DFT results

We ran HSE06 on r2SCAN geometries on an O atom (of a hydroxyl; neighbours Zn at 1.94 Å (which has 4 O), Zn at 2.04 Å (4 O), Zn at 2.14 Å (4 O); H at 0.971 Å; 0.97 Å from the defect) at an O vacancy holding two H (charge +2; as one H on metal and a hydroxyl; the missing O was bonded to 1 Ga and 3 Zn; nearest metals Ga at 1.7 Å, Zn at 2.1 Å, Zn at 2.3 Å, Zn at 2.9 Å and Ga at 3.4 Å) in amorphous Ga-Zn oxide (Ga:Zn = 1:2) (remark: such values missed their lab check; a learned potential made the glass) and found that its quadrupole coupling C_Q of ¹⁷O is -6.12 MHz and its field-gradient asymmetry η is 0.39.
When an O atom (bonded to 2 Ga and 1 Zn; to 1 In, 2 Ga and 1 Zn without the defect; 1.93 Å from the defect) at an O vacancy (charge +2; the missing O was bonded to 1 In and 3 Ga; nearest metals Ga at 2.1 Å, Ga at 2.2 Å, Ga at 2.3 Å, In at 2.5 Å and Ga at 3.1 Å) in a-InGaZnO (In:Ga:Zn = 1:4:1) is calculated with r²SCAN (remark: such values missed their lab check; a learned potential made the glass; includes a lasting rearrangement of the glass), the quadrupole coupling C_Q of ¹⁷O is 5.25 MHz and the field-gradient asymmetry η is 0.52.
We ran HSE06 on r2SCAN geometries on an O atom (bonded to 2 In and 2 Zn; 3.28 Å from the defect) at an O vacancy with one H 3.2 Å away (charge -1; as H on metal; the missing O was bonded to 3 In and 1 Ga; the metals nearest to the vacant site are Zn at 1.4 Å, In at 1.8 Å, In at 2.3 Å, Ga at 3.0 Å and Ga at 3.5 Å) in a-InGaZnO4 at a low density of 5.53 g/cm³ (remark: such values missed their lab check; a learned potential made the glass; metals trap two of the electrons, and in HSE06 such forms are almost never as stable as charge +1; includes a lasting rearrangement of the glass) and found that its quadrupole coupling C_Q of ¹⁷O is 2.88 MHz.
When an O atom (bonded to 4 In; 3.43 Å from the defect) at interstitial H (charge -1; as H on metal; nearest metals In at 1.8 Å, In at 2.3 Å, In at 2.5 Å, In at 3.1 Å and In at 3.1 Å) in amorphous indium zinc oxide with an atomic In:Zn ratio of 5:1 is calculated with LAK on r2SCAN geometries (remark: such values missed their lab check; a learned potential made the glass; usually not the lowest form at this charge; includes a lasting rearrangement of the glass), the quadrupole coupling C_Q of ¹⁷O is -2.16 MHz.